Calculated properties

PBEsol run on GaNi4Ti (Cmmm, no. 65) finished: enthalpy of formation = -0.3 eV/atom
PBEsol+D3(BJ) run on AlN (remark: doubtful: it includes the strain energy of another functional's geometry) finished: enthalpy of formation = -1.6 eV/atom [experiment: formation enthalpy -318.6 kJ/mol (298 K)]
r²SCAN run on NbNa2RbO4 (I-42m, no. 121) finished: enthalpy of formation = -2.4 eV/atom
optB86b-vdW run on Al2In3PSb4 (R3m, no. 160) (remark: doubtful: it includes the strain energy of another functional's geometry) finished: enthalpy of formation = -0.1 eV/atom
HSE06 run on Mg2BeSTe2 (Imm2) finished: enthalpy of formation = -0.9 eV/atom
PBEsol run on TaZrSi (Fmmm, no. 69) finished: enthalpy of formation = -0.7 eV/atom
r²SCAN run on Ga3BN4 (P-43m, no. 215) finished: enthalpy of formation = -0.6 eV/atom
LDA run on CuNiZrSi2 (I-4m2, no. 119) (remark: doubtful: it includes the strain energy of another functional's geometry) finished: enthalpy of formation = -0.7 eV/atom
OFR2 run on SnK2H6 (P-3m1, no. 164) finished: enthalpy of formation = -0.1 eV/atom
PBEsol run on Bi5SbWO12 (P1, no. 1) finished: enthalpy of formation = -1.5 eV/atom
PBEsol run on IrKS2 (R3m, no. 160) finished: enthalpy of formation = -0.8 eV/atom
r²SCAN run on Sr2OPo (P4/nmm, no. 129) finished: enthalpy of formation = -2.4 eV/atom